Computed values

Crystal, Symmetry, Functional, net magnetic moment μ [μ_B/atom]
Fe2CeBa3O8, P-3m1, r2SCAN+U, 0.00